With DFT-r2SCAN, we obtain for monoclinic Co2 In1 Mn1 N1 [#10] (remark: not the ground state) a lattice constant a of 3.887 angstrom, a unit-cell edge length b of 3.885 angstrom and a c of 3.905 angstrom.
With PET-OMAD-S (machine-learned potential), we obtain for tetragonal Au5 Ca1 La4 [#123] (remark: without LO-TO splitting) a highest-frequency Γ mode without LO–TO splitting of 175 1/cm.
With DFT-HSE06, we obtain for the (100) surface of NaAuO2 [Cmcm] (7.2 Å film) a ⟨d_NN⟩ of 2.068 angstrom, a distance between the top and bottom atomic planes of the slab of 5.377 angstrom and a closest atom–atom distance of 1.983 angstrom.
Calculations on tetragonal Ag2 Ru1 V1 [#129] with DFT-PBEsol yield a volume of 15 Å^3/atom.
Calculations on the neutral tungsten vacancy (site 3 of 3) in monoclinic Ta1 W5 [#12] (36-atom host supercell, Ta-rich regime) with DFT-HSE06 (remark: doubtful: it includes the strain energy of another functional's geometry) yield an energy of formation of 4.6 eV.
With HISS, we obtain for the (100) surface of tetragonal Ca1 Ga2 In2 [#139] (9.1 Å thick layer) a density of states within about 0.2 eV of the Fermi energy of 0.349 states/eV per atom.
Calculations on a neutral Pt interstitial in Sc6PtBi2 [P31m] (27-atom cell, from the pure elements) with DFT-PBEsol yield an energy of formation of -0.6 eV.
Calculations on monoclinic Hg2 S2 Se1 Te1 Zn2 [#8] with Stillinger-Weber (force field) yield a B_0 of 70 GPa.
Calculations on selenium substituting for copper in stannite-type Cu2ZnSnS4 (1-in-10 replacement) with DFT-r2SCAN yield a c of 11.09 angstrom, an average distance from the dopant site to its 4 nearest neighbors of 2.667 angstrom and an atomic volume change ΔΩ/Ω_0 of 1.749 %.
Calculations on copper substituting for molybdenum in D019 MoIr3 (1-in-6 replacement) with DFT-r2SCAN yield a lattice constant a of 5.483 angstrom, a c of 4.389 angstrom, an average distance from the dopant site to its 12 nearest neighbors of 2.736 angstrom and an atomic volume change ΔΩ/Ω_0 of -0.683 %.
Calculations on a neutral carbon-on-zinc antisite defect in hexagonal Au1 C2 Nb4 Zn1 [#187] (32-atom host supercell) with DFT-r2SCAN yield a density of states within about 0.4 eV of the Fermi energy of 0.434 states/eV per atom.
Calculations on a (100)-oriented film of Co2 Pt1 Si2 (about 13 Å thick, orientation given in the ordered crystal's axes, with ruthenium in place of the outermost cobalt) with DFT-HSE06 yield a density of states within about 0.2 eV of the Fermi energy of 0.440 states/eV per atom.
Calculations on Sb substituting for Si in CaAlSi [I41md] (1 in 10) with HSE12 yield a density of states within about 0.4 eV of the Fermi energy of 0.224 states/eV per atom.
With DFT (LDA), we obtain for the (110) surface of tetragonal Fe2 Nb1 Ti3 [#123] (6.2 Å thick layer) a density of states within about 0.2 eV of the Fermi energy of 0.786 states/eV per atom.
Calculations on cubic Pd3 Te4 [#227] with PET-OMAD-S (machine-learned potential) yield a shear modulus (VRH average) of 16.48 GPa, a VRH Young's modulus of 46.41 GPa, a C11 of 111.1 GPa, a C12 of 70.83 GPa, a C44 of 14.41 GPa and an isotropic Poisson ratio (VRH) of 0.408.
Calculations on tetragonal Au2 Ba1 Ga1 Si1 [#129] with DFT-r2SCAN yield a density of states within about 0.2 eV of the Fermi energy of 0.419 states/eV per atom.
Calculations on a neutral P vacancy (site 6 of 6) in InGaAl4P6 [P3m1] (36-atom cell) with r2SCAN+D4 (remark: doubtful) yield a net spin magnetisation per cell of 1 Bohr magnetons.
With rMS-RPBEl, we obtain for a nanosheet of orthorhombic S3 Se1 Sn1 Zr1 [#31] (1L) (remark: doubtful: it includes the strain energy of another functional's geometry) an enthalpy of formation of -0.9 eV per atom.
With DFT-HSE06, we obtain for the neutral arsenic vacancy in cubic As1 Bi3 Ga4 [#215] (32-site supercell, all Δμ = 0 relative to the elemental phases) (remark: doubtful: it includes the strain energy of another functional's geometry) an energy of formation of 3.5 eV.
With DD-r2SCANH, we obtain for Na2LaSbTe4 [P2/m] a calculated largest E_g near the Fermi energy of 1.483 eV and a calculated energy gap between occupied and unoccupied states of 1.483 eV.
Calculations on the (010) surface of monoclinic La3 Ru1 Sn1 [#11] (10.9 Å thick layer) with HISS yield a density of states within about 0.2 eV of the Fermi energy of 0.608 states/eV per atom.
With r2SCAN+D3(BJ), we obtain for a nanosheet of rhombohedral I3 Sc1 [#148] (4 monolayers) a calculated E_g of 2.4 eV.
With r2SCAN+SOC, we obtain for a neutral zinc-on-gallium antisite defect in hexagonal Ba1 Ga1 Zn1 [#194] (24-atom host supercell) a density of states within about 0.4 eV of the Fermi energy of 0.769 states/eV per atom.
With HSE06+D3, we obtain for a nanosheet of rhombohedral H2 I1 La1 [#166] (1L) an ionization potential (IP) of 6.5 eV.
Calculations on In substituting for Sc (site 1 of 3) in Y3Sc5S8 [R-3m] (1 in 10) with DFT-PBEsol yield a density of states within about 0.4 eV of the Fermi energy of 0.454 states/eV per atom.
With DFT (LDA), we obtain for manganese substituting for nickel in monoclinic Ge3 Ni2 Zr2 [#11] (1-in-8 replacement) a density of states within about 0.4 eV of the Fermi energy of 0.483 states/eV per atom.
With HISS, we obtain for palladium substituting for iron in tetragonal Fe1 Ir3 [#123] (1-in-8 replacement) (remark: doubtful) a net spin magnetisation per cell of 5.191 Bohr magnetons.
With LDA+SOC, we obtain for selenium substituting for tellurium in CdI2-type HfTe2 (1-in-18 replacement) a density of states within about 0.4 eV of the Fermi energy of 0.314 states/eV per atom.
Calculations on tetragonal Al1 Cu1 Pd1 Zn1 [#99] with MACE-MPA-0 (machine-learned potential) yield a C44 of 74.58 GPa and an isotropic Poisson ratio (VRH) of 0.357.
With DFT-r2SCAN, we obtain for the (10-10) surface of hexagonal Co1 Ge1 W1 [#189] (10.4 Å thick layer) (remark: doubtful) a ⟨d_NN⟩ of 2.406 angstrom, a distance between the top and bottom atomic planes of the slab of 9.935 angstrom and a closest atom–atom distance of 2.288 angstrom.
Calculations on the (001) surface of orthorhombic Ag1 Au1 [#51] (5.0 Å thick layer) with DFT-PBEsol yield a calculated E_g of 0.0 eV.
With DFT-PBEsol, we obtain for tetragonal Au4 Ti3 [#139] a magnetic moment per atom of 0.0 Bohr magnetons per atom.